First-principles data

Formula, Symmetry, Case, Theory, Remark, Result
monoclinic HfO2, -, "H_i-Sr_Hf complex, charge -1, C1 symmetry, local vibrational mode: the highest of 2, mainly a stretch of O-H", r2SCAN, the neighbours' giving way would lower it by roughly 1%, anharmonic fundamental wavenumber (along this mode alone) 3429 cm-1; anharmonic first-overtone wavenumber 6669 cm-1; anharmonic fundamental wavenumber (with D in place of H) 2530 cm-1; anharmonic H/D wavenumber ratio 1.356; anharmonic change of the wavenumber (from the harmonic one) -5.0 %
α-quartz SiO2, P3221, "interstitial H next to interstitial H, charge 0, C2 symmetry, local vibrational mode: the only one, mainly a stretch of H-H", r2SCAN, -, anharmonic fundamental wavenumber (along this mode alone) 4304 cm-1; anharmonic first-overtone wavenumber 8397 cm-1; anharmonic fundamental wavenumber (with D in place of both H) 3089 cm-1; anharmonic H/D wavenumber ratio 1.394; anharmonic change of the wavenumber (from the harmonic one) -4.6 %
h-BN, P63/mmc, "C on N's site next to interstitial H, at the measured lattice, charge 0, C3v symmetry, local vibrational mode: the only one, mainly a stretch of C-H", r2SCAN, -, anharmonic fundamental wavenumber (along this mode alone) 2844 cm-1; anharmonic first-overtone wavenumber 5568 cm-1; anharmonic fundamental wavenumber (with D in place of H) 2100 cm-1; anharmonic H/D wavenumber ratio 1.354; anharmonic change of the wavenumber (from the harmonic one) -4.1 %
GaN, -, "H_i-As_N complex, charge +1, Cs symmetry, local vibrational mode: the highest of 4, mainly a stretch of N-H", r2SCAN, the neighbours' giving way would lower it by roughly 2%, anharmonic fundamental wavenumber (along this mode alone) 2896 cm-1; anharmonic first-overtone wavenumber 5535 cm-1; anharmonic fundamental wavenumber (with D in place of H) 2164 cm-1; anharmonic H/D wavenumber ratio 1.338; anharmonic change of the wavenumber (from the harmonic one) -7.7 %
2H-WSe2, P63/mmc, "P on Se's site next to interstitial H, 2H polytype, at the measured lattice, charge 0, C3v symmetry, local vibrational mode: the highest of 4, mainly a stretch of P-H", r2SCAN, -, anharmonic fundamental wavenumber (along this mode alone) 2350 cm-1; anharmonic first-overtone wavenumber 4609 cm-1; anharmonic fundamental wavenumber (with D in place of H) 1707 cm-1; anharmonic H/D wavenumber ratio 1.377; anharmonic change of the wavenumber (from the harmonic one) -3.8 %
anatase TiO2, I41/amd, "H_i-N_O complex, charge 0, Cs symmetry, local vibrational mode: the highest of 2, mainly a stretch of N-H", r2SCAN, -, anharmonic fundamental wavenumber (along this mode alone) 3210 cm-1; anharmonic first-overtone wavenumber 6258 cm-1; anharmonic fundamental wavenumber (with D in place of H) 2372 cm-1; anharmonic H/D wavenumber ratio 1.353; anharmonic change of the wavenumber (from the harmonic one) -4.6 %
β-Si3N4, -, "H_i-Va_Si complex, charge -3, Cs symmetry, local vibrational mode: the highest of 2 found about its light atoms, mainly a stretch of N-H", r2SCAN, -, anharmonic fundamental wavenumber (along this mode alone) 3075 cm-1; anharmonic first-overtone wavenumber 5947 cm-1; anharmonic fundamental wavenumber (with D in place of H) 2287 cm-1; anharmonic H/D wavenumber ratio 1.344; anharmonic change of the wavenumber (from the harmonic one) -5.8 %
zinc-blende Si0.5Ge0.5, -, "H_i-P_Ge complex, an ordered alloy, charge 0, C3v symmetry, local vibrational mode: the highest of 4, mainly a stretch of Si-H", r2SCAN, the neighbours' giving way would lower it by roughly 2%, anharmonic fundamental wavenumber (along this mode alone) 1761 cm-1; anharmonic first-overtone wavenumber 3433 cm-1; anharmonic fundamental wavenumber (with D in place of H) 1281 cm-1; anharmonic H/D wavenumber ratio 1.375; anharmonic change of the wavenumber (from the harmonic one) -5.0 %
4H-SiC, -, "H_i-C_Si complex, 4H polytype, charge +1, Cs symmetry, local vibrational mode: the highest of 6, mainly a stretch of C-H", r2SCAN, the neighbours' giving way would lower it by roughly 1%, anharmonic fundamental wavenumber (along this mode alone) 2843 cm-1; anharmonic first-overtone wavenumber 5531 cm-1; anharmonic fundamental wavenumber (with D in place of H) 2112 cm-1; anharmonic H/D wavenumber ratio 1.346; anharmonic change of the wavenumber (from the harmonic one) -5.5 %
HfSiO4, I41/amd, "H_i-Si_Hf complex, charge -1, C1 symmetry, local vibrational mode: the highest of 4, mainly a stretch of Si-H", r2SCAN, -, anharmonic fundamental wavenumber (along this mode alone) 2657 cm-1; anharmonic first-overtone wavenumber 5238 cm-1; anharmonic fundamental wavenumber (with D in place of H) 1928 cm-1; anharmonic H/D wavenumber ratio 1.378; anharmonic change of the wavenumber (from the harmonic one) -2.7 %
beta-Ga2O3, C2/m, "Be on Ga's site next to interstitial H, charge 0, at a 4-fold site of Ga, Cs symmetry, local vibrational mode: the highest of 3, mainly a stretch of O-H", r2SCAN, -, anharmonic fundamental wavenumber (along this mode alone) 3501 cm-1; anharmonic first-overtone wavenumber 6826 cm-1; anharmonic fundamental wavenumber (with D in place of H) 2580 cm-1; anharmonic H/D wavenumber ratio 1.357; anharmonic change of the wavenumber (from the harmonic one) -4.6 %
Si, -, "H_i-Se_Si complex, charge 0, C3v symmetry, local vibrational mode: the highest of 2, mainly a stretch of Si-H", r2SCAN, a nearby empty level may soften the modes too much, anharmonic fundamental wavenumber (along this mode alone) 1855 cm-1; anharmonic first-overtone wavenumber 3618 cm-1; anharmonic fundamental wavenumber (with D in place of H) 1350 cm-1; anharmonic H/D wavenumber ratio 1.375; anharmonic change of the wavenumber (from the harmonic one) -4.7 %
fluorite CaF2, -, "H_i-O_F complex, charge 0, C3v symmetry, local vibrational mode: the highest of 2, mainly a stretch of O-H", r2SCAN, -, anharmonic fundamental wavenumber (along this mode alone) 3585 cm-1; anharmonic first-overtone wavenumber 7010 cm-1; anharmonic fundamental wavenumber (with D in place of H) 2643 cm-1; anharmonic H/D wavenumber ratio 1.356; anharmonic change of the wavenumber (from the harmonic one) -4.2 %
monoclinic ZrO2, P21/c, "Hf on Zr's site next to interstitial H, charge +1, C1 symmetry, local vibrational mode: the highest of 2, mainly a stretch of O-H", r2SCAN, the neighbours' giving way would lower it by roughly 2%, anharmonic fundamental wavenumber (along this mode alone) 3319 cm-1; anharmonic first-overtone wavenumber 6437 cm-1; anharmonic fundamental wavenumber (with D in place of H) 2452 cm-1; anharmonic H/D wavenumber ratio 1.354; anharmonic change of the wavenumber (from the harmonic one) -5.5 %
GaAs, -, "H_i-H_i complex, charge 0, Cs but nearly D2d symmetry, local vibrational mode: the highest of 4, mainly a stretch of H-H", r2SCAN, -, anharmonic fundamental wavenumber (along this mode alone) 3826 cm-1; anharmonic first-overtone wavenumber 7339 cm-1; anharmonic fundamental wavenumber (with D in place of both H) 2770 cm-1; anharmonic H/D wavenumber ratio 1.381; anharmonic change of the wavenumber (from the harmonic one) -7.3 %
ordered Hf0.5Zr0.5O2, Pc, "H_i-C_O complex, polar orthorhombic phase, Hf and Zr in alternate (001) planes, charge -1, at a 4-fold site of O, C1 symmetry, local vibrational mode: the highest of 3, mainly a stretch of C-H", r2SCAN, -, anharmonic fundamental wavenumber (along this mode alone) 2820 cm-1; anharmonic first-overtone wavenumber 5486 cm-1; anharmonic fundamental wavenumber (with D in place of H) 2103 cm-1; anharmonic H/D wavenumber ratio 1.341; anharmonic change of the wavenumber (from the harmonic one) -5.1 %
AlN, -, "H_i-C_N complex, charge 0, Cs symmetry, local vibrational mode: the only one, mainly a stretch of C-H", r2SCAN, -, anharmonic fundamental wavenumber (along this mode alone) 2937 cm-1; anharmonic first-overtone wavenumber 5747 cm-1; anharmonic fundamental wavenumber (with D in place of H) 2185 cm-1; anharmonic H/D wavenumber ratio 1.345; anharmonic change of the wavenumber (from the harmonic one) -4.2 %
GaP, -, "H_i-Zn_Ga complex, charge 0, C3v symmetry, local vibrational mode: the highest of 4, mainly a stretch of P-H", r2SCAN, the neighbours' giving way would lower it by roughly 1%, anharmonic fundamental wavenumber (along this mode alone) 2396 cm-1; anharmonic first-overtone wavenumber 4762 cm-1; anharmonic fundamental wavenumber (with D in place of H) 1724 cm-1; anharmonic H/D wavenumber ratio 1.389; anharmonic change of the wavenumber (from the harmonic one) -2.1 %
MgO, -, "H_i-N_O complex, charge 0, C3v symmetry, local vibrational mode: the highest of 2, mainly a stretch of N-H", r2SCAN, -, anharmonic fundamental wavenumber (along this mode alone) 3299 cm-1; anharmonic first-overtone wavenumber 6429 cm-1; anharmonic fundamental wavenumber (with D in place of H) 2444 cm-1; anharmonic H/D wavenumber ratio 1.350; anharmonic change of the wavenumber (from the harmonic one) -4.8 %